Simulation summary

rutile TiO2 (P42/mnm), vacancy of Ti, charge -3, spin 1/2, about C1 symmetry, nucleus: Ti with 6 O at 1.75 to 2.14 Å, 1.98 Å from the atom with the most spin
functional: DD-PBE0 on HSE06 geometries
remark: this charge is never the stable one; the sign means little, as η is near 1
quadrupole coupling constant eQV_zz/h for titanium-47: 20.9 MHz